Formula; Space group; Functional; Result
TlV4O8; Cm; r²SCAN+U; "calculated direct gap Eg^dir 0.54 eV; calculated energy gap including spin-orbit interaction 0.41 eV"
CaAuF5; P-1; HSE; "calculated direct gap Eg^dir 4.71 eV; calculated energy gap including spin-orbit interaction 4.58 eV; calculated spin-orbit-corrected direct band-gap energy 4.70 eV"
Ca2TiTaO6; C2/m; HSE; "calculated direct gap Eg^dir 1.86 eV; calculated energy gap including spin-orbit interaction 1.60 eV"
Pb2PuO5; C2/m; HSE; calculated direct gap Eg^dir 2.50 eV
C20H10F2N2O2; P-1; r²SCAN+rVV10; calculated direct gap Eg^dir 3.02 eV
KHgBe2F8; C2/m; HSE; "calculated direct gap Eg^dir 1.16 eV; calculated energy gap including spin-orbit interaction 1.14 eV"
CoIrAsO6; P-31c; HSE; calculated direct gap Eg^dir 0.62 eV
KFe(NO3)(PO4); P-1; HSE; calculated direct gap Eg^dir 3.96 eV
Cs2AgVCl6; C2/m; HSE; calculated direct gap Eg^dir 2.55 eV
C16H16N2O4S; P21; HSE; "calculated direct gap Eg^dir 2.76 eV; calculated energy gap including spin-orbit interaction 2.72 eV"
LiPd2S3; R-3m; HSE; "calculated direct gap Eg^dir 1.20 eV; calculated energy gap including spin-orbit interaction 1.19 eV"
Gd3BiO4Br4; Amm2; HSE; "calculated direct gap Eg^dir 4.87 eV; calculated energy gap including spin-orbit interaction 4.36 eV"